First-principles data

HSE gives tetragonal scheelite BVO a heat of formation of -1.95 eV/atom.

r²SCAN0 gives orthorhombic KY(TeO3)2 (Pnma) a heat of formation of -2.02 eV/atom.